Computed values

AgCdCu (#74), +0.75% uniaxial strain along [001]; DFT-PBEsol; density of states within about 0.2 eV of the Fermi level 0.346 states/eV per atom; energy relative to the unstrained cell 0.152 meV/atom; uniaxial stress, positive in tension 0.370 GPa
Cu3Au-type Ni3Pt, at 2 GPa; TPSS; density of states within about 0.2 eV of the Fermi level 1.471 states/eV per atom; mean Fermi velocity 2.669 10⁵ m/s; spin polarisation near the Fermi level -65.82 %; largest spin moment on one atom 0.725 μB
SiSn (Pm-3m); SCAN; density of states within about 0.2 eV of the Fermi level 0.519 states/eV per atom; mean Fermi velocity 13.93 10⁵ m/s
MnP-type FeP (#62); LDA (VWN); density of states within about 0.2 eV of the Fermi level 0.368 states/eV per atom; largest spin moment on one atom 0.504 μB [expt.: ordered moment = 0.41 μB (MnP type, for Fe, double helix)]
CaH3Pd (#221), on the lattice of CaNiH3; DFT-PBE (remark: doubtful); density of states within about 0.2 eV of the Fermi level 0.128 states/eV per atom
NZr (#194), +0.8% biaxial strain in the (0001) plane; DFT-r2SCAN; density of states within about 0.2 eV of the Fermi level 0.260 states/eV per atom; energy relative to the unstrained cell 2.680 meV/atom; mean in-plane stress, positive in tension 4.713 GPa
Co2FeNi3 (#99); DFT-PBEsol; density of states within about 0.2 eV of the Fermi level 1.085 states/eV per atom; spin polarisation near the Fermi level -65.62 %; largest spin moment on one atom 2.458 μB
CPtSiSn (#156), at 12 GPa; r2SCAN+SOC; density of states within about 0.2 eV of the Fermi level 0.247 states/eV per atom
Co2InScZr (#65), at 7.5 GPa; DFT-PBE; density of states within about 0.2 eV of the Fermi level 1.004 states/eV per atom
ordered Ge0.75Sn0.25 (#160); DFT-PBE; density of states within about 0.2 eV of the Fermi level 0.076 states/eV per atom
PbZrNSb (P3m1), on the lattice of PbZrNAs; DFT-PBE; density of states within about 0.2 eV of the Fermi level 0.430 states/eV per atom; mean Fermi velocity 7.833 10⁵ m/s
Hf3Cu4Ge2 (P-62m), +3.6% uniaxial strain along [11-20]; DFT (LDA); density of states within about 0.2 eV of the Fermi level 0.360 states/eV per atom; energy relative to the unstrained cell 10.15 meV/atom; uniaxial stress, positive in tension 5.822 GPa